{"compound": "tetragonal YC2", "space_group": "I4/mmm, no. 139", "method": "PBEsol", "remark": "without LO-TO splitting", "highest zone-center phonon frequency [cm⁻¹]": 1644}
{"compound": "Ga5P3Sb2", "space_group": "R3m, no. 160", "method": "PET-OMat-S (machine-learned potential)", "remark": "without LO-TO splitting", "highest zone-center phonon frequency [cm⁻¹]": 344}
{"compound": "ScCrH2", "space_group": "Pmmm, no. 47", "system": "under uniaxial strain of +1% in the [001] direction", "method": "PBEsol", "remark": "without LO-TO splitting", "highest zone-center phonon frequency [cm⁻¹]": 1453}
{"compound": "CaZrO3", "space_group": "Cm, no. 8", "method": "rigid-ion Morse (force field)", "remark": "without LO-TO splitting", "highest zone-center phonon frequency [cm⁻¹]": 826}
{"compound": "CoAg2Cu5", "space_group": "P3m1", "method": "EAM (force field)", "remark": "without LO-TO splitting", "highest zone-center phonon frequency [cm⁻¹]": 261}
{"compound": "HfZrN2", "space_group": "P4/mmm", "method": "PET-MAD-S 1.6 (machine-learned potential)", "remark": "without LO-TO splitting", "highest zone-center phonon frequency [cm⁻¹]": 493}
{"compound": "Cs2Sn2Cl3Br3", "space_group": "P-4m2", "method": "PET-OMat-S (machine-learned potential)", "remark": "without LO-TO splitting", "highest zone-center phonon frequency [cm⁻¹]": 183}
{"compound": "K5NaTe3", "space_group": "P-62m, no. 189", "method": "PET-MAD-S 1.6+D3(BJ) (machine-learned potential)", "remark": "without LO-TO splitting", "highest zone-center phonon frequency [cm⁻¹]": 223}
{"compound": "CsCl-type RuSi", "space_group": "Pm-3m, no. 221", "system": "+1.2% shear deformation between [001] and [110]", "method": "PET-OMat-S (machine-learned potential)", "remark": "without LO-TO splitting", "highest zone-center phonon frequency [cm⁻¹]": 245}
{"compound": "SnAl7", "space_group": "P4/mmm", "method": "PBE", "remark": "without LO-TO splitting", "highest zone-center phonon frequency [cm⁻¹]": 294}
{"compound": "rutile SnO2", "experiment": "highest zone-centre phonon = 782 cm⁻¹ (rutile, single crystal, B2g)", "method": "PBE+D3(BJ)", "remark": "without LO-TO splitting", "highest zone-center phonon frequency [cm⁻¹]": 705}
{"compound": "AgCoAl", "space_group": "I4mm, no. 107", "system": "(001) biaxial strain, ε = +4.5%", "method": "MACE-MPA-0 (machine-learned potential)", "remark": "without LO-TO splitting", "highest zone-center phonon frequency [cm⁻¹]": 257}
{"compound": "hexagonal close-packed Rh", "method": "r²SCAN", "remark": "without LO-TO splitting", "highest zone-center phonon frequency [cm⁻¹]": 245}
{"compound": "1T-SnSe2", "system": "under uniaxial strain of +2.25% in the [11-20] direction", "method": "revPBE+D3(BJ)", "remark": "without LO-TO splitting", "highest zone-center phonon frequency [cm⁻¹]": 236}
{"compound": "AlHg", "space_group": "P-6m2, no. 187", "method": "PBE", "remark": "without LO-TO splitting", "highest zone-center phonon frequency [cm⁻¹]": 185}
{"compound": "4H-CdI2", "space_group": "P63mc, no. 186", "method": "PBE+D3(BJ)", "remark": "without LO-TO splitting", "highest zone-center phonon frequency [cm⁻¹]": 148}